Computed values

bare (111)-oriented rhodium surface, Cl atom (in Cl4Mo; bonded to Mo, and to 2 Rh of the surface; one of 2 alike) of the adsorbed product of the step MoCl5 → MoCl4* + Cl*, surface coverage 1.01 nm⁻²
functional: r2SCAN+rVV10
remark: the product may have lower forms
Cl-Mo bond distance: 2.49 angstrom
minimum adsorbate–substrate bond length d(Cl–Rh): 2.57 angstrom
maximum Cl–Rh bond distance to the substrate: 2.62 angstrom
vertical offset Δz from the highest non-H atom of the pre-adsorption surface: 2.2 angstrom

TiSi2(001) (Strukturbericht C54, clean surface), Cl atom (in ClMoO2; bonded to Mo, and to Ti of the surface) of reacted MoO2Cl2 (split into ClMoO2 (on Si and Ti) and Cl (on Ti)), surface coverage 0.64 nm⁻²
functional: r2SCAN+rVV10
remark: the thin slab distorts; the surface is metastable, as it has a lower form; other products may be lower
Cl-Mo bond distance: 2.42 angstrom
d(Cl–Ti_surf): 2.48 angstrom
vertical offset Δz from the highest non-H atom of the pre-adsorption surface: 2.5 angstrom